monoclinic HfO2 [P21/c], complex formed by F on the O site and a vacant O site, first O site 4-coordinate by Hf, mean 2.20 Å, second O site 3-coordinate by Hf, mean 2.08 Å, spin-only moments 1 μB (charge +2) and 0 μB (charge +1), charge +2 in a higher-lying local minimum
functional: HSE06
remark: the pair isn't bound at some charges
ΔQ (+2/+1): 2.92 amu^½ Å
largest atomic displacement between the +2 and +1 charge states: 0.10 Å

gas-phase dissociation SnMe(OMe)⁻ → Sn(OMe)⁻ + CH3
functional: ωB97M-V//ωB97X-D3(BJ)
remark: not checked against measurements
0 K dissociation energy: 2.26 eV

the reaction SiN(CH3)2* → N(CH3)2* + Si* on Mo(110)
functional: RPBE//rev-vdW-DF2
activation energy from the adsorbed reactant: 0.99 eV

the gas-phase dissociative ionization e⁻ + Ru(OH) → Ru + OH⁺ + 2 e⁻
functional: CCSD(T)//ωB97X-D3(BJ)
remark: not checked against measurements; an atom's spin-orbit lowering may be too small
thermodynamic threshold (T = 0 K): 16.18 eV

the gas-phase oxidative addition PtCl2(CO)2 + CH3OH → PtH(CH3O)Cl2(CO)2
functional: transition-state theory with Eckart tunneling on ωB97M-V//ωB97X-D3(BJ)
remark: this method missed its lab check on rates; may be far slower at low pressure
log₁₀ of the rate coefficient in cm³ molecule⁻¹ s⁻¹ at 100 °C in the high-pressure limit: -51.1
log₁₀ of the rate coefficient in cm³ molecule⁻¹ s⁻¹ at 200 °C in the high-pressure limit: -43.4
log₁₀ of the rate coefficient in cm³ molecule⁻¹ s⁻¹ at 300 °C in the high-pressure limit: -38.3
log₁₀ of the rate coefficient in cm³ molecule⁻¹ s⁻¹ at 400 °C in the high-pressure limit: -34.7

hydrogenated amorphous silicon, with 10% H (modelled as H12Si108), one H2O molecule
functional: r2SCAN on r2SCAN+rVV10 geometries
remark: not checked against measurements; a learned potential made the glass; for the intact gas, which may also react with the glass; in some cells the gas is partly an ion, which semilocal DFT favours, or a lower path may be missing, or what the saddle joins is unconfirmed, or one of the path's saddles is unconfirmed, so the barrier may be too low
median activation energy of permeability for 5 model cells (peak of the lowest-barrier path across the glass, gas-phase reference): 2.83 eV
activation energy for diffusion, from the most stable site to the top of the easiest path through the glass (median of 5 cells): 3.13 eV

SiOCH, modeled as methylated amorphous SiO2 with 2.8 Si-CH3 and 1.4 OH per nm², reaction O-H* + Ru(acac)3 → O-Ru(acac)2* + Hacac (Ru(acac)3 = tris(acetylacetonato)ruthenium) at a full inhibitor layer of acetic acid (bound by AcOH + OH* → C2H3O2* + H2O; 0.7 per nm²), 1.45 nm² surface unit cell
functional: r2SCAN+rVV10
remark: one patch of a glass that a learned potential made; the slab may have a lower form
shorter of the two reacting H-O distances at the TS: 1.09 Å
reacting H-O distance at the transition state (longer of two): 1.38 Å
d(Ru–O)_TS, shortest of 3 reacting pairs: 2.04 Å
longest reacting Ru–O distance at the TS (of 3): 3.29 Å

EtSH adsorbed on bare monoclinic ZrO2(-111), undissociated, 0.75 molecules/nm²
functional: r2SCAN+rVV10
adsorbate net charge from Bader analysis: 0.04 e
vacuum energy level shift on adsorption: -0.31 eV